Simulation summary

formula	space group	case	functional	remark	result
HfNb5Pd4Al6	Amm2	-	PBEsol	-	average volume per atom 17 Å³ per atom
RuCoAl2	P4mm	gold-on-cobalt substitution (Au_Co) (site 3 of 3), on 1 of 12 sublattice sites	r2SCAN+rVV10	-	substitution energy E_sub 0.2 eV
La2TiIr3Si4	P-4m2	neutral silicon vacancy defect (Vac_Si) (site 3 of 3), 30-site supercell	HISS	-	DOS within ~0.4 eV of E_F 0.516 states/eV per atom
Au3Ag7	C2/m	(001) surface, t_film = 14.3 Å	r2SCAN	-	work function 4.4 eV
Sc2VRh5B2	P4/mbm	neutral vanadium antisite on the rhodium site (14-fold site), 40-site supercell, all Δμ = 0 relative to the elemental phases	MACE-MPA-0 (machine-learned potential)	-	ΔE_f 1.1 eV
moissanite-6H (SiC)	-	lithium-on-silicon substitution (Li_Si) (site 1 of 3), on 1 of 24 sublattice sites	PBEsol	doubtful: the moment doesn't fit the electron count, so bands are partly filled on this k-mesh	total spin magnetic moment of the cell 0.884 μB; largest atomic spin magnetic moment 0.165 μB
Ni6AuCu2Sn3	I4/mmm	neutral Sn-on-Cu antisite, 24-atom cell, from the pure elements	PBEsol	-	ΔE_f 0.7 eV
Ti4NbAl11	P4mm	-	r2SCAN	-	a-axis length 3.908 angstrom; unit-cell edge length c 16.49 angstrom
La4BBrCl4	C2/m	-	PBEsol	-	heat of formation -1.7 eV/atom
Zr	Fm-3m	Hf substituting for Zr, 1 in 27	PBEsol	-	substitution energy E_sub 0.1 eV
PbCd5Se6	R3	neutral cadmium vacancy defect (Vac_Cd) (site 2 of 3), 24-site supercell, all Δμ = 0 relative to the elemental phases	r2SCAN	-	ΔE_f 2.3 eV
ScHfIrPd	F-43m	(110) surface, 6.9 Å film	r2SCAN	-	DOS within ~0.2 eV of E_F 0.680 states/eV per atom